Simulation summary

[DFT-PBE] tetragonal Mg1 Na1 Sb1 (P4/nmm): mass density = 3.36 g/cc, energy relative to competing phases = -112 meV per atom, atomisation energy per atom = 2.28 eV atom⁻¹
[DFT-PBE] hexagonal lithium perrhenate (LiReO4) (P63mc): computed smallest direct band-gap energy Eg,dir = 4.42 eV
[r²SCAN+rVV10] trigonal Cl1 Sb1 Te1 (P3m1): cell volume per atom = 31.1 Å3/atom
[DFT (r2SCAN)] rhombohedral Gd7 Lu2 N7 O3 (R3m) (remark: the magnetic order is undecided): maximum on-site magnetic moment = 6.91 μB, saturation magnetization = 2.04 T, energetic preference for ferromagnetism over the lowest-lying alternative ordering = 0.0 meV per magnetic atom
[DFT (r2SCAN)] orthorhombic Ni1 Os1 Si1 (Pnma): mass density = 12.83 g/cc, energy relative to competing phases = 75 meV per atom, atomisation energy per atom = 6.13 eV atom⁻¹, electronic density of states at the Fermi level N(EF) = 0.60 per eV per atom
[DFT (r2SCAN)] rhombohedral As1 Co2 Fe4 Si1 (R-3m): mass density = 8.20 g/cc, energy relative to competing phases = 81 meV per atom, atomisation energy per atom = 4.63 eV atom⁻¹, electronic density of states at the Fermi level N(EF) = 0.57 per eV per atom
[r²SCAN+rVV10] orthorhombic Bi1 Ce4 Cl1 O4 (Cmmm): cell volume per atom = 20.8 Å3/atom
[DFT (r2SCAN)] YAcO2Cl2 (Imma): cell volume per atom = 19.7 Å3/atom